At the LDA on r²SCAN+rVV10 geometries level, an unsupported 6-cation-layer ZrO₂ (001) slab cleaved from the antipolar Pbca phase (indexed on a 10.1 × 5.3 × 5.1 Å cell, bare, doped with 2 N for O and 1 O vacancy per 53 Å² cell, dopants in the outermost cation layer) (remark: not checked against measurements; includes a lasting rearrangement of the host) shows a solution energy (taking up NH3 and giving off H2O) of 2.466 eV per N and a change on doping in the vacuum-level step (face near the dopants minus far face) of 0.31 eV. According to r²SCAN+rVV10, a free-standing (-111) film of 6 cation layers cut from monoclinic (P21/c) Hf0.5Zr0.5O2 (Hf and Zr in alternate planes, with 2 H2O taken up on each face, doped with 2 N for O and 1 O vacancy per 44 Å² cell, dopants in the middle layers) (remark: not checked against measurements) has a solution energy (taking up NH3 and giving off H2O) of 3.304 eV per N. According to one-shot HSE06 on r²SCAN+rVV10 orbitals and geometries, an unsupported 6-cation-layer HfO₂ (001) slab cleaved from the antipolar Pbca phase (indexed on a 10.0 × 5.2 × 5.0 Å cell, bare, doped with 2 N for O and 1 O vacancy per 52 Å² cell, dopants in the second cation layer) (remark: not checked against measurements; includes a move of the O vacancy to the surface) has a solution energy (taking up NH3 and giving off H2O) of 2.335 eV per N. At the PBEsol on r²SCAN+rVV10 geometries level, a free-standing (0001) film of hexagonal La₂O₃, space group P-3m1, 6 cation layers thick (indexed on a 3.9 × 3.9 × 6.1 Å cell, 2×2 cell, bare, doped with 2 N for O and 1 O vacancy per 53 Å² cell, dopants in the outermost cation layer) (remark: not checked against measurements) shows a solution energy (taking up NH3 and giving off H2O) of 3.368 eV per N and a change on doping in the vacuum-level step (face near the dopants minus far face) of -0.25 eV.